RPBE at r²SCAN's lattice gives Vac<sub>Sb</sub>-Si<sub>Sb</sub> in cubic GaSb (charge 0, C1 symmetry) a Si–Ga separation averaged over 4 neighbours of the defect's silicon atom (64-site supercell, single-k-point sampling) of 2.423 Å.